Crystal & Symmetry & System & Functional & Remark & Result \\
\hline
amorphous indium gallium oxide with an atomic In:Ga ratio of 3:1 & - & In atom (with a share of the trapped electrons; neighbours O at 2.17, 2.17, 2.25 and 2.33 Å; nearest metal In at 2.91 Å; 2.66 Å from the defect) at an O vacancy holding one H (charge -1; as H on metal; the missing O was bonded to 3 In and 1 Ga; nearest metals In at 1.9 Å, In at 2.0 Å, Ga at 2.1 Å, In at 2.7 Å and Ga at 3.7 Å) & r²SCAN & not checked against measurements; a learned potential made the glass; it may ionize in a larger cell; metals trap two of the electrons, and in HSE06 such forms are almost never as stable as charge +1; without the cell's charged background, about 0.2 eV higher per unit of positive charge; with the core hole its sign may differ & In 1s binding energy shift in the initial-state approximation, relative to the In mean in the pristine film 0.30 eV; initial-state contribution to the In 1s binding energy shift, referenced to the same atom with no defect present 0.06 eV \\
amorphous gallium zinc oxide with an atomic Ga:Zn ratio of 5:1 & - & O atom (neighbours Ga at 1.85 Å (which has 4 O), Ga at 1.89 Å (5 O), Ga at 2.06 Å (6 O)), no defects, quench #6, broadening = 1 eV, energy calibrated to expt. ZnO peak & LAK with a full core hole on r2SCAN geometries & such values missed their lab check; a learned potential made the glass & oxygen K-edge XAS onset (0.25 Mb cross-section threshold) 532.41 eV; normalized first moment of the O K-edge XAS spectrum over 528–548 eV 538.53 eV; location of the 1st of 4 maxima in the O K-edge absorption cross-section 534.2 eV; E$_{peak}$ (O K-edge XAS, 2nd of 4 peaks) 537.8 eV; energy position of peak 3 of 4 in the O K-edge absorption spectrum 541.4 eV; energy position of peak 4 of 4 in the O K-edge X-ray absorption near-edge structure 543.5 eV \\
Al-doped coincidence interface between Ru(0001) and Ti(0001) & - & 1.01 nm² of interface per solute atom, supercell with 16:13 surface cells, rotation angle 13.9°, in-plane strains in Ti of 2.2% and 2.2% & RPBE & the same calculation in r2SCAN missed its lab check; an idealized interface, with no sites tried inside the Ti; the conductor would break within itself first & change in Griffith work of interfacial separation per solute atom (Rice-Wang, negative if embrittling), solute on the titanium fracture surface 1.05 eV \\
atomic H adsorbate on the Si termination of NbSi$_2$(10$\bar{1}$2) after preadsorption of Cl to an areal density of 5.2 atoms/nm² & - & slab cell with a surface area of 1.53 nm² & rev-vdW-DF2 & - & total net Bader charge summed over the adsorbate atoms -0.61 e; adsorption-induced work function change 0.07 eV; highest adsorbate normal-mode frequency (harmonic approximation) 1985 cm-1 \\
reaction RhCl(CO)$_2$* → RhCl(CO)* + CO* on Al/Rh-terminated RhAl(110) precovered with 3.0 CH$_3$CH(CH$_2$)CH$_3$ per nm² & - & slab cell with a surface area of 1.01 nm² & harmonic transition-state theory on r2SCAN+rVV10//rev-vdW-DF2 & the same calculation in rev-vdW-DF2 missed its lab check on clean surfaces' barriers; may be too fast, as any rise to the separated fragments isn't counted & log10(k$_f$/s⁻¹) at 200 °C 8.9; log10(k$_f$/s⁻¹) at 300 °C 9.7; log10(k$_f$/s⁻¹) at 400 °C 10.2; log₁₀ of the reaction probability per gas-surface collision at 300 °C, without blocking by the layer 0.0 \\
SiH3Cl adsorbed on Si-terminated Mo3Si(110) precovered with 8.9 Cl per nm² & - & 1.35 nm² cell & rev-vdW-DF2 & - & r(Si–H) within the adsorbate 1.49 Å; r(Si–Cl) within the adsorbate 2.07 Å \\
Ga$_2$O$_3$ in the amorphous phase & - & O atom (bonded to 3 Ga at 1.85 to 1.90 Å), pristine, quenched model 5 & LAK on r2SCAN geometries & such values missed their lab check; a learned potential made the glass & ¹⁷O quadrupole coupling constant (C_Q) 5.84 MHz \\
conversion of the ethyl ligand to ethylidene, Ru(C2H5)Cp(CO)2* → Ru(CH3CH)Cp(CO)2* + H*, on Ru(10$\bar{1}$5) bearing 4.1 C$_2$H$_5$ per nm² & - & slab cell with a surface area of 1.69 nm² & optB88-vdW//rev-vdW-DF2 & the same calculation in rev-vdW-DF2 missed its lab check on clean surfaces' barriers; it binds differently on the clean surface & ΔΔE_TS (covered − clean, each vs. gas phase) 0.78 eV \\
AlN(10$\bar{1}$0) fully covered with Al-OH and N-H groups (one OH per top Al, one H per top N) & - & surface O atom (bonded to W of the adsorbate; accepting an H bond from O; 1.6 Å above the adsorbate-free surface's top heavy atom) beside reacted WF6 (turned into F6OW (with O from the slab, on Al)), at a coverage of 1.08/nm² & HSE06 ΔSCF on r2SCAN+rVV10 geometries & its lab check passed, but had no case like this; the surface is metastable, as it has a lower form; other products may be lower & O 1s core ionization energy (relative to the vacuum level of the surface with no adsorbate, calibrated using one experimental peak) 536.80 eV \\
w-indium nitride & - & Zr replacing In, N$_{defect}$ = 1e20 cm^-3, charge state +1, free-carrier scattering omitted & PBEsol (partly with r2SCAN force constants) + T-matrix and Boltzmann transport & the same calculation in r2SCAN missed its lab check on dopants that give free carriers; the defect's scattering is probably a little low; the host's gap nearly or wholly closes in this functional & mean phonon relaxation rate due to defect scattering at 0.5 THz 0.0075 ns⁻¹; mean phonon relaxation rate due to defect scattering at 1 THz 0.12 ns⁻¹; mean phonon relaxation rate due to defect scattering at 1.5 THz 0.59 ns⁻¹; mean phonon relaxation rate due to defect scattering at 2 THz 1.9 ns⁻¹; mean phonon relaxation rate due to defect scattering at 3 THz 12 ns⁻¹; mean phonon relaxation rate due to defect scattering at 4 THz 34 ns⁻¹ \\
Ge–O bond cleavage in Ge(SiH$_3$)$_3$-OH (a cluster model of SiGe) by HF in aqueous solution & - & extra explicit H2O: 3, etchant: 1 mol/L, pathway: direct, no adduct & r2SCAN-D4/SMD//B3LYP-D4 & this method missed its lab check & ΔG(separated reactants → reactant complex) at 25 °C 14.4 kJ/mol; ΔG(TS) vs. isolated reactants at 25 °C (Ge–F formation, Ge–O scission, 4 H transfers) 60.8 kJ/mol; G(product complex) − G(separated reactants) at 25 °C 8.9 kJ/mol \\
pristine Mo(110) & - & Cl atom (bonded to Si, and to Mo of the surface; one of 2 alike) of intact adsorbed SiCl2, at a coverage of 0.89/nm² & r2SCAN+rVV10 & at best metastable, as a reacted form is lower & length of the Cl–Si bond 2.23 Å; adsorbate–substrate bond distance d(Cl–Mo) 2.63 Å; height z (z = 0 at the top heavy atom of the adsorbate-free surface) 2.7 Å \\
gaseous TaEtCl & - & name: chloro(ethyl)tantalum & G0W0@ωB97X-D3(BJ)//ωB97X-D3(BJ) & not checked against measurements; a ground state's spin is unsure & ionisation energy of occupied level 1, counted from the highest, degenerate levels grouped 7.0 eV; ionisation energy of occupied level 2, counted from the highest, degenerate levels grouped 7.4 eV; ionisation energy of occupied level 3, counted from the highest, degenerate levels grouped 7.7 eV; ionisation energy of occupied level 4, counted from the highest, degenerate levels grouped 10.2 eV; ionisation energy of occupied level 5, counted from the highest, degenerate levels grouped 11.9 eV; ionisation energy of occupied level 6, counted from the highest, degenerate levels grouped 12.7 eV \\
a single Nb adatom at a close-packed step of Cu(100) & - & - & r2SCAN+rVV10 & the adatom is metastable, as it's lower once it enters or rearranges the surface; functionals disagree on its spin & distance to the nearest Cu atom at the step's foot 2.55 Å; atoms-in-molecules (Bader) charge at the step foot 0.77 e; absolute value of the Hirshfeld magnetic moment at the step's foot 2.12 μB \\
4H-silicon carbide & P6$_3$mc & C–F complex (C$_{\mathrm{i}}$–F$_{\mathrm{i}}$), 4H polytype, charge -3, atom: F with 4 Si at 1.89 to 1.98 Å and 7 C at 2.30 to 2.43 Å, part of the defect & HSE06 ΔSCF on r2SCAN geometries & such values missed their lab check, which had only other elements & F 1s core-level binding energy shift relative to substitutional F on the C site in charge state +1 -3.40 eV \\
otherwise clean Ge(001)-2×1 & - & reaction Ga(CH3)2* → GaCH3* + CH3* (decomposition of an adsorbed fragment; the group's CH3 moves to a surface Ge atom that is three or more bonds from its site, and its Ga atom bonds to a surface Ge atom that is bonded to its site) at neighbouring atoms of two dimers in one row (Ge-Ga(CH3)2 and Ge-CH3), 2.56 nm² cell & rev-vdW-DF2//r2SCAN+rVV10 & r2SCAN+rVV10 missed its lab check on barriers; a lower path may exist; the surface rearranged as it relaxed & ΔE‡ 0.62 eV; reverse activation energy 0.96 eV \\
HCl-dosed β-Si$_3$N$_4$(0001) (2.7 nm⁻² HCl on 6.0 nm⁻² NH$_2$ and 6.0 nm⁻² NH) & - & one impact of a neutral 25 eV Ar atom, θ$_i$ = 0°, aimed at a spot 0.1 Å from the highest-lying Si atom, trajectory line 1.66 Å from H lying 4.3 Å above the top and 1.73 Å from N lying 3.3 Å above the top, T = 0 K, depth counted down from the host's highest atom, negative above it & r2SCAN molecular dynamics & one trajectory, not a mean & distance between the projectile and the closest atom at time 1.2 fs 2.98 Å; distance between the projectile and the closest atom at time 7.1 fs 2.46 Å; distance between the projectile and the closest atom at time 13 fs 2.05 Å; distance between the projectile and the closest atom at time 18.9 fs 1.88 Å; distance between the projectile and the closest atom at time 25 fs 1.98 Å; distance between the projectile and the closest atom at time 31.2 fs 2.00 Å \\
tantalum disilicide & P6$_2$22 & Cr replacing Ta, element-rich limits at μ$_i$ = μ$_i$(pure element) or where a vacancy formation energy reaches zero, other compounds neglected & optB86b-vdW on r2SCAN geometries & not checked against measurements & solution energy of Cr under Ta-rich conditions, relative to bulk Cr 1.07 eV; solution energy of Cr under Si-rich conditions, relative to bulk Cr -0.30 eV \\
InAlP$_2$ (P-4m2) with C replacing 6.25% of the P atoms, i.e. 1.4×10²¹ C atoms per cm³ & - & ordered alloy supercell, periodic charge-neutral doping, pristine r2SCAN lattice constants, SOC not included & HSE06 on r2SCAN geometries & not checked against measurements & Fermi level penetration into the valence band (rigid bands of the pure host, same hole density) 0.306 eV; g(E$_F$) of the undoped host in the rigid-band model at equal hole concentration 9e+21 per eV per cm³ \\
InGaZnO$_4$ glass & - & reaction In-O + H2S → In-SH + H-O of one molecule with one In-O bond, single representative site, r(In–O) = 2.12 Å, 5 O on the attacked In, 4 In on the leaving O, angles to the bond 90°/99°/117° & PBE0-D3(BJ) on r2SCAN+rVV10 geometries & a learned potential made the glass; the attacked bond doesn't fully break & theoretical E$_g$(Γ) at the transition state 2.88 eV; theoretical Γ-point electronic gap of the cell in the reaction's final state 2.76 eV \\
monoclinic HfO$_2$ ($\bar{1}$11) surface after fluorination (18.3 × 10¹⁴ F atoms/cm²) & - & surface F atom (bonded to Hf; 0.5 Å below the adsorbate-free surface's top heavy atom; one of 2 alike) beside reacted SF4 (split into F3S (with no bond to the surface) and F (on Hf)), at a coverage of 0.76/nm² & r2SCAN on r2SCAN+rVV10 geometries & the surface is metastable, as it has a lower form; other products may be lower & Q$_{Bader}$ of F (ground state) -0.68 e; Bader charge of F with the core hole (hole charge included) 0.04 e; range (max − min) of F 1s shifts over like atoms in the initial-state approximation 0.08 eV \\
gaseous Co(CO)2(NO)(PMe3) & - & name: dicarbonyl(nitrosyl)(trimethylphosphine)cobalt & ωB97X-D3(BJ) & - & centre-to-ligand Co–C distance 1.818 Å; Co–N distance 1.678 Å; Co–P distance 2.206 Å; C–Co–C angle 104 deg; smallest ∠(C–Co–N) 120 deg; largest carbon–cobalt–nitrogen bond angle 121 deg \\
Si-terminated PtSi(011) (axes b < a < c) precovered with 5.1 Cl per nm² with one more adsorbed Cl atom & - & slab cell with a surface area of 1.58 nm² & rev-vdW-DF2 & this method missed its lab check on clean surfaces; the surface itself rearranges; the layer rearranges into a higher form than its reference, and a lower one may exist & E$_{ad}$ (negative = bound) -2.43 eV; change in E$_{ads}$ with respect to the pristine surface (positive = less strongly bound) 1.39 eV \\
θ-alumina & - & F–vacancy complex (F$_{\mathrm{O}}$–v$_{\mathrm{O}}$), charge 0, spin 1/2, on the O site with 3 Al at a mean 1.83 Å and the O site with 3 Al at a mean 1.79 Å, about C1 symmetry, nucleus: O with 3 Al at 1.78 to 1.84 Å, 3.39 Å from the atom with the most spin & HSE & - & isotropic ¹⁷O HFCC -45.2 MHz; anisotropic ¹⁷O hyperfine coupling constant b (A∥ = a + 2b) -3.94 MHz; ¹⁷O quadrupole coupling constant 2.69 MHz; asymmetry parameter η 0.17; spin density integrated over the atom's Voronoi cell 0.032 electrons; local s-channel spin population (PAW-sphere projection) 0.005 electrons \\
gaseous GaMe2(NC4H8) & - & name: dimethyl(pyrrolidino)gallium & G0W0@ωB97X-D3(BJ)//ωB97X-D3(BJ) & not checked against measurements & ionisation energy of occupied level 14, counted from the highest, degenerate levels grouped 18.9 eV; ionisation energy of occupied level 15, counted from the highest, degenerate levels grouped 21.8 eV; ionisation energy of occupied level 16, counted from the highest, degenerate levels grouped 22.9 eV; ionisation energy of occupied level 17, counted from the highest, degenerate levels grouped 23.5 eV; ionisation energy of occupied level 18, counted from the highest, degenerate levels grouped 25.2 eV; ionisation energy of occupied level 19, counted from the highest, degenerate levels grouped 27.6 eV \\
reactant complex (RC) of the protolysis WO(NH$_2$)F$_3$(g) + NH$_3$(g) → WO(NH$_2$)$_2$F$_2$(g) + HF(g) & - & multiplicity = 1 & ωB97X-D3(BJ) & - & entropy difference ΔS vs. free reactants (298 K, 1 bar) -149.4 J/(mol K); sum of Hirshfeld charges on the atoms of the first reactant -0.30 e \\
TiTaN$_2$ & I4$_1$/amd & Mg in an interstitial position, alloy with ordered site occupancies & r²SCAN & not checked against measurements; a lower, disordered structure isn't counted; it pushes an atom of Ti off its site & dissolution energy of Mg, referenced to bulk Mg 7.41 eV \\
YAG (Y3Al5O12) & Ia-3d & Pd on Al's site, on the 16a site with 6 O neighbours at a mean 1.92 Å & HSE & - & no-phonon line energy for hole trapping by the defect in charge state -1 3.34 eV; relaxation energy E$_{rel}$ (hole capture, initial charge -1) 1.36 eV; mean phonon energy E$_{ph}$ for capture of a hole by the -1 charge state 61 meV; HR factor S, lower limit (h⁺ capture, charge state -1) 22.4; classical barrier for nonradiative hole capture in charge state -1 0.72 eV; emission peak energy for radiative hole capture in charge state -1 1.98 eV \\
(10$\bar{1}$0) surface of GaN with one NH$_2$ group on each outermost gallium atom and one hydrogen atom on each outermost nitrogen atom & - & reaction N-H* + SiH3(NiPr2) → N-SiH3* + HNiPr2 (first ligand exchange), A$_{cell}$ = 0.99 nm² & r2SCAN+rVV10 & - & μ$_{after}$ − μ$_{before}$ for the surface in this step (per cell, outward component, without any gaseous product) -0.13 e Å \\
Si(NH$_2$)$_2$F-NHSiH$_3$ + HCl reaction in water (Si–N bond breaking, silicon nitride cluster model) & - & 3 more waters included explicitly, 1 mol dm⁻³ etchant with its components already associated, proceeds associatively & ωB97M-V/C-PCM//B3LYP-D4 & this method missed its lab check; the change with temperature is unreliable; probably overstates the barrier, as another protonated group would leave first; another of the molecules may react from a side branch more easily; ωB97M-V's Si-N barriers are far below those from measured etch rates & log10 of the pseudo-first-order Eyring rate constant per bond in s⁻¹ at 80 °C and 1 mol/L preassociated etchant 1.7 \\
substitutional F on the O site in amorphous In-Zn-O (In:Zn = 1:3) & - & at the oxygen site with four zinc nearest neighbours at 1.96, 1.96, 2.00 and 2.05 Å prior to defect formation & DD-PBE0 & a learned potential made the glass; not checked against measurements; one site in one model & Fermi level, counted upwards from the conduction band minimum, at which the ion takes two electrons and parts into a neutral O vacancy and a distant ion (charge +1) 0.71 eV \\
H diffusion along the coincidence interface of Mo(110) with TiN(001) & - & 12:10 lattice match, 26.2° rotation, strains of -1.9% and -4.1% in TiN & r²SCAN & this method missed its lab check; an idealized interface & ΔE for moving the solute from its most stable bulk Mo site to the segregation site (negative = downhill) -0.94 eV \\